DFT results

| Compound | Space group | Case | Method | Remark | Result |
|---|---|---|---|---|---|
| monoclinic In6Al3GaP10 | #6 | -3% biaxial strain in the (100) plane | PBEsol | - | calculated min. direct gap 0.969 eV |
| monoclinic C4I2F6Te | #15 | - | HSE06+D3(BJ) | - | conduction-band effective mass 2.43 m0 |
| Sc3Te2Se2 | C2/m | - | PBEsol | - | formation energy per atom -1.51 eV per atom |
| tetragonal VBSbO | #129 | - | HSE06 | - | calculated VBM–CBM gap 0.00 eV |
| HgScAlSe2Te2 | C2 | on the lattice of HgAlGaSe2Te2 | HSE06 | - | calculated min. direct gap 1.936 eV |
| Cs2SnPbSe6 | P1 | -2% biaxial strain in the (001) plane | HSE06 | doubtful: it relaxed to a cell whose proportions differ from the given one's by over 8% | conduction-band effective mass 0.66 m0 |
| rhombohedral Ag3Cu2NiIn2 | #160 | at 20 GPa | r2SCAN | - | volume change -11.81 % |
| Ru4Pd4Ni | I4/mmm | +3% uniaxial strain along [001], other dimensions held | r2SCAN | - | average nearest-neighbor distance 2.625 Å; minimum distance from Ni to its nearest neighbors 2.725 Å; longest center-to-vertex distance in the Ni coordination polyhedron 2.816 Å |